InGa2AlAs4 in I-42m by HSE06+D3 => calculated minimum direct energy gap 1.58 eV, calculated electronic band gap E_g with SOC included 1.46 eV, theoretical density 5.18 g/cm^3, energy relative to the most stable decomposition products 12 meV/atom
MoAs2Se in P-1 by DFT (r2SCAN) => V/N 21.4 Å3/atom
AgCuBeSiTe4 in I-4, H interstitial by the study of a defect (r2SCAN+rVV10, against HSE06's band edges) => defect formation energy E_f (E_F at midgap, most favorable chemical potentials) 1.56 eV
TlTa7O19 in P-6c2 by hybrid DFT (HSE06) => calculated minimum direct energy gap 2.46 eV